[HSE06] 9M-IrBaO3, point defect Sb_Ir (site 3 of 4), 1 in 6: total spin magnetic moment of the cell = 2 Bohr magnetons, largest atomic spin magnetic moment = 0.756 Bohr magnetons
[SCAN+rVV10] tetragonal GeO2, point defect Nb_Ge, 1 in 8: total spin magnetic moment of the cell = 1 Bohr magnetons, largest atomic spin magnetic moment = 0.748 Bohr magnetons